DFT results

Ta7Cr (Cmmm); HSE06 hybrid DFT; DOS near E_F (about ±0.2 eV) 0.960 states/eV per atom; Voigt–Reuss–Hill shear modulus 43.15 GPa; aggregate Young's modulus Y (VRH) 120.9 GPa; ν (Hill average) 0.401; speed of sound (longitudinal, polycrystalline) 4.074 km/s; v_t (polycrystal) 1.654 km/s
RbTl2InBr4 (P2/m); DFT (PBEsol); formation energy per atom -1.08 eV atom⁻¹
Cd2SnSe2Te (C2/m); HSE06 hybrid DFT; DOS near E_F (about ±0.4 eV) 0.119 states/eV per atom
Y5N4 (R-3m); PET-OMAD-S (machine-learned potential) (remark: doubtful: it includes the strain energy of another functional's geometry); formation energy per atom -1.66 eV atom⁻¹
CdPbSn2Te4 (P2/m); r2SCAN meta-GGA; V/N 31.9 Å³ per atom
Sc2PBi (P6_3/mmc); HISS; calculated band gap 0.00 eV
LiNbF6 (C2/m); DFT (PBEsol); minimum optical phonon frequency ω_min at the Γ point (imaginary modes negative) 14.96 cm-1; ε_∞ (isotropic average) 2.132; long-wavelength index of refraction (isotropic average) 1.460
ZrAuF6 (P-1); r2SCAN+D3(BJ); formation energy per atom -2.74 eV atom⁻¹